Simulation summary

Calculations on an As vacancy near the interface of pseudomorphic In0.5Ga0.5As on InP(001) (6.6 Å into the In0.5Ga0.5As from interface 1, at a site bonded to 2 Ga + 2 In) with HISS (remark: one site in one model; a metastable level in HSE06; the same calculation in HSE06 missed its lab check) yield a (+3/+2) charge transition level above the VBM of In0.5Ga0.5As of 0.21 eV. Calculations on a Si atom (bonded to 3 H and N) of intact adsorbed trisilylamine on distorted form of the adsorbate-free c-TaN(100) surface (coverage 0.65 per nm²) with r²SCAN ΔSCF on r²SCAN+rVV10 geometries (remark: not checked against measurements; the thin slab distorts; the surface is metastable, as it has a lower form; the slab is probably too thin, so it may be 0.4 eV off; at best metastable, as a reacted form is lower; a bond of the surface opens) yield a vacuum-referenced Si 2p3/2 BE shift (adsorbate-free substrate's work function added) from the gas-phase SiH3(NSi2H6) value for Si with bonds to 3 H and N of -2.20 eV, an initial-state part of the Si 2p3/2 shift (relative to Si bonded to 3 H and N in gaseous SiH3(NSi2H6), after adding the adsorbate-free surface's work function) of 0.16 eV and a final-state (screening) part of the Si 2p3/2 shift (relative to Si bonded to 3 H and N in gaseous SiH3(NSi2H6), after adding the adsorbate-free surface's work function) of -2.36 eV.